Calculated properties

interstitial B at the metastable form of the coincidence interface of C54 TiSi2(001) with N-terminated wurtzite AlN(000-1), one solute atom per 0.79 nm², matched at 4:9 surface cells, rotated by 0.1°, AlN strained by 2.5% and 1.9%, with a the shortest axis and c the longest; PBEsol (remark: the same calculation in r2SCAN missed its lab check; an idealized interface, with no sites tried inside the AlN; the clean interface may be only metastable; the conductor would break within itself first; the fracture surfaces are metastable); Rice-Wang change in cleavage work per impurity atom (negative when embrittling), impurity left on the TiSi$_{2}$ side of the cleaved interface: -0.03 eV
short-circuited TiN(111)/Hf$_{0.5}$Zr$_{0.5}$O$_{2}$(001)/TiN(111) capacitor with a polar Pca2_1 film and Ti-terminated electrodes, 8 cation planes thick, ordered alloy, rock-salt TiN strained to fit the film, abrupt single-domain model, polarization counted from cubic fluorite, polarized from bottom to top, with one added H atom between cation planes 2 and 3 from the bottom, one per 79 Å², neutral cell, planes counted from the interface that the polarization points away from; r2SCAN+rVV10 (remark: not checked against measurements; the defect may be spread over several sites; the film became distorted at an interface); average cation Bader charge in cation layer 1: 2.23 e; average cation Bader charge in cation layer 2: 2.65 e; average cation Bader charge in cation layer 3: 2.66 e; average cation Bader charge in cation layer 4: 2.67 e; average cation Bader charge in cation layer 5: 2.67 e; average cation Bader charge in cation layer 6: 2.63 e
monoclinic ZrO2 (P21/c), Y on Zr's site, charge +1, spin 1, about C1 symmetry, nucleus: Zr with 7 O at 2.09 to 2.17 Å, 2.17 Å from the atom with the most spin; HSE06 (remark: a lower, rearranged state exists; the sign means little, as η is near 1); C$_{Q}$(⁹¹Zr): 22.3 MHz; EFG asymmetry parameter η: 0.97
MgO, Mn$_{\mathrm{Mg}}$, net spin 4 μB at charge +1 and 5 μB at charge 0; DD-r2SCAN (remark: such values missed their lab check); PL band width W(0 K) for electron capture by the +1 state: 0.90 eV; free-to-bound emission linewidth at 0 K (hole capture in charge state 0): 0.73 eV
β-Si3N4 (P63/m), vanadium (V, which isn't a vacancy) on Si's site, charge -2, spin 3/2, about Cs symmetry, nucleus: Si with 4 N at 1.66 to 1.75 Å, 3.18 Å from the atom with the most spin, mean of 2 alike; HSE06; site spin magnetisation (Voronoi-cell integration): 0.010 electrons; atomic s spin population ρ$_{s}$ (PAW sphere): 0.005 electrons; p-orbital spin population in the atom's PAW sphere: 0.004 electrons; atomic d spin population ρ$_{d}$ (PAW sphere): 0.002 electrons
non-crystalline Ga-Zn oxide of metal composition Ga:Zn = 5:1, O atom (neighbours Ga at 1.83 Å (which has 4 O), Ga at 1.91 Å (4 O), Zn at 2.00 Å (5 O); 2.59 Å from the defect) at an O vacancy (charge 0; the missing O was bonded to 3 Ga; nearest metals Ga at 1.5 Å, Ga at 1.8 Å, Ga at 2.4 Å, Zn at 3.2 Å and Ga at 3.5 Å); r2SCAN with a full core hole (remark: such values missed their lab check; a learned potential made the glass); ΔE$_{onset}$ (O K-edge XAS, relative to the same atom without the defect): 0.02 eV; E$_{centroid}$(with defect) − E$_{centroid}$(without defect) for the same atom's O K-edge absorption: -0.33 eV
interfacial Cl replacing Ni in the CSL-matched NiAl(110)/AlN(000$\bar{1}$) interface with N-terminated wurtzite AlN, substituting on the most open Ni site, one solute atom per 0.93 nm², matched at 8:11 surface cells, rotated by 12.4°, AlN strained by 3.7% and -2.7%; r2SCAN (remark: not checked against measurements; an idealized interface, with no sites tried inside the AlN); energy of the segregated solute minus that of the solute on a substitutional site in bulk NiAl: -2.75 eV
C (Fd-3m), Ag on C's site, charge +1, spin 1, about C3v symmetry, nucleus: C with 3 C at 1.48 to 1.51 Å and 1 Ag at 1.89 Å, with the most spin, mean of 3 alike; HSE06; isotropic HFCC for ¹³C: 28.2 MHz; b(¹³C) (where A∥ = a + 2b): 24.7 MHz; site spin magnetisation (Voronoi-cell integration): 0.400 electrons; atomic s spin population ρ$_{s}$ (PAW sphere): 0.017 electrons; p-orbital spin population in the atom's PAW sphere: 0.267 electrons
GaP, P$_{\mathrm{Ga}}$, charge -1, spin 1/2, about C3v symmetry, nucleus: Ga with 4 P at 2.35 to 2.36 Å, 6.93 Å from the atom with the most spin, mean of 3 alike; DD-PBE0 on HSE06 geometries (remark: rough, as it's sensitive to the k-mesh; the isotropic part lacks core polarization); gallium-69 contact hyperfine constant: 24.3 MHz; dipolar hyperfine coupling T(⁶⁹Ga) (A∥ = A$_{iso}$ + 2T): 1.08 MHz
clean Au(100) surface after uptake of 8.9 Cl atoms/nm², reaction HCl(g) → Cl(surface) + 1/2 H2(g), 1.34 nm² cell; rev-vdW-DF2//r2SCAN+rVV10 (remark: r2SCAN+rVV10 missed its lab check; a rebuilt layer, which a real surface needn't reach); mean energy change of the reaction on going from zero to this coverage: -0.10 eV
gas-phase oxidative addition Ru(cymene) + CH3OH → RuH(cymene)(CH3O), cymene: p-cymene; ωB97X-D3(BJ) (ωB97X-V for some structures); ΔS$_{act}$ at 298 K and 1 bar (triplet PES, separated reactants as reference): -158.1 J/(mol K); ΔZPVE from separated reactants to the transition state on the triplet PES: -8.7 kJ/mol
TaAl3 (I4/mmm), D022 structure, in biaxial tension in (110), equal strains in the plane, free along its normal; r2SCAN (remark: past the first instability in r2SCAN); strain energy at 14% biaxial strain: 471.3 meV atom⁻¹; strain energy at 16% biaxial strain: 581.8 meV atom⁻¹; strain energy at 18% biaxial strain: 696.0 meV atom⁻¹; strain energy at 20% biaxial strain: 812.1 meV atom⁻¹; strain energy at 22% biaxial strain: 928.8 meV atom⁻¹; strain energy at 24% biaxial strain: 1045.2 meV atom⁻¹